Task: estimate the r2SCAN+rVV10 result for the strontium(0001)/Nb2AlC(0001) interface.
Answer: work of separation 2.08 J m-2, closest atomic contact across the interface 3.14 Å and Φ(film) − Φ(substrate) -1.96 eV

Task: estimate the r2SCAN+rVV10 result for P42/mnm MgF2(100) on I41/amd CaCrO4(100).
Answer: work of separation 0.383 J m-2, closest atomic contact across the interface 2.04 Å and interface dipole Δ 0.413 eV

Task: estimate the r2SCAN+rVV10 result for Pm-3m TaIr3(110) on F-43m BAs(110) (remark: this method failed a lab check: work of separation).
Answer: work of separation 3.93 J m-2

Q: What does r2SCAN+rVV10 give for Fm-3m BaF2(111) on P63/m Si3N4(0001), fit 2?
A: The work of separation is 2.41 J m-2, the closest atomic contact across the interface is 1.70 Å and the interface dipole Δ is -2.36 eV.